DFT results

Formula & System & Theory & Result \\
\hline
Au(C10H13N2O8)(OH)⁻ (aq) & square planar, singlet, ligand bound by 1 amine N and 2 carboxyl O, protonated at carboxyl O; ligand, in any protonation state: ethylenediaminetetraacetate & B3LYP-D4/C-PCM with 12 explicit outer waters & ⟨r(Au–O_carboxyl)⟩ 2.012 Å; Au–N(ligand amine) distance (mean) 2.088 Å; average gold–hydroxide bond distance 1.994 Å; number of solute–outer water hydrogen bonds with the solute as donor 1; number of solute–outer water hydrogen bonds with the solute as acceptor 9 \\
aqueous [Au(C3H3O4)(H2O)] & linear, singlet, ligand bound by 1 carboxyl O, protonated at carboxyl O; ligand, in any protonation state: malonate & B3LYP-D4/C-PCM with 12 explicit outer waters & ⟨r(Au–O_carboxyl)⟩ 2.043 Å; mean Au–O(H2O) bond length 2.057 Å; number of solute–outer water hydrogen bonds with the solute as donor 2; number of solute–outer water hydrogen bonds with the solute as acceptor 3 \\